DFT results

LAK on r2SCAN geometries gives a Zn atom (bonded to 4 O; to 5 O without the defect; 2.53 Å from the defect) at an O vacancy holding one H (charge +1; as H on metal; the missing O was bonded to 1 In, 1 Ga and 1 Zn; nearest metals Ga at 2.0 Å, In at 2.3 Å, Zn at 2.5 Å, Ga at 2.8 Å and Ga at 3.2 Å) in amorphous InGaZnO4 (remark: such values missed their lab check; a learned potential made the glass) a ⁶⁷Zn C_Q of 47.1 MHz.